(3-aminopropyl)triethoxysilane adsorbed on amorphous SiO2 with 4.1 OH per nm², non-dissociative adsorption, θ = 0.69 nm⁻² by HSE06-D3//r2SCAN+rVV10 (remark: the same calculation in r2SCAN+rVV10 missed its lab check; one small patch, and a learned potential made the glass; the surface is metastable, as it has a lower form) → E_ads (negative for stable adsorption) -1.87 eV
WCl5 adsorbed on silicon (100)-(2×1) terminated with one F per dimer atom, non-dissociative adsorption, θ = 0.85 nm⁻² by r2SCAN+rVV10 (remark: not checked against measurements) → E_ads (negative for stable adsorption) -0.68 eV
InCl3 adsorbed on fluorinated α-Al2O3(0001), with 15.3 bridging F per nm², coverage 0.73 per nm², intact by rev-vdW-DF2//r2SCAN+rVV10 (remark: not checked against measurements; counts from the monomer, though the vapour can be largely dimers) → E_ads (negative for stable adsorption) -0.36 eV
ZrCp(NMe2)3 adsorbed on fluorinated monoclinic HfO2(-111), with 18.3 F per nm², coverage 0.76 per nm², intact by r2SCAN+rVV10 (remark: not checked against measurements; partly dissociated, with a bond stretched by over 18%; the surface is metastable, as it has a lower form; a bond of the surface opens) → E_ads (negative for stable adsorption) -1.94 eV